According to r2SCAN on HSE06 geometries, the As$_{Si}$–H$_{i}$ complex in quartz (silicon dioxide) in #154 (charge -1, spin 1/2, about C1 symmetry, nucleus: O with 1 H at 0.97 Å and 1 Si at 1.60 Å, 3.01 Å from the atom with the most spin) (remark: this charge is never the stable one) has a nuclear quadrupole coupling constant of ¹⁷O of -7.17 MHz and a spin density integrated over the atom's Voronoi cell of 0.018 electrons.

At the PBEsol on HSE06 geometries level, a vacancy of Hf in monoclinic HfO2 in P21/c (charge +1, spin 1/2, about C1 symmetry, nucleus: O with 3 Hf at 2.04 to 2.10 Å, 2.82 Å from the atom with the most spin) (remark: a lower, rearranged state exists; the state is in doubt; the sign means little, as η is near 1) shows a nuclear quadrupole coupling constant of ¹⁷O of 0.93 MHz.